Simulation summary

hybrid DFT (HSE06) run on alumotantite (AlTaO4), (110) slab, outermost layer O, subsurface Al, from the bulk band edges finished: ionization potential = 8.60 eV
hybrid DFT (HSE06) run on LaY3S6 (space group P2_1/m), (30-1) slab, outermost layer S, subsurface 2 S, from the bulk band edges finished: ionization potential = 6.62 eV
hybrid DFT (HSE06) run on Ba2SrWO6 (space group I4/m), (101) slab, outermost layer half a plane of Sr, subsurface O, from the bulk band edges finished: ionization potential = 3.93 eV
hybrid DFT (HSE06) run on Sc2Se2S (space group C2/m), (131) slab, outermost layer S, subsurface Sc4Se4, from the bulk band edges finished: ionization potential = 5.73 eV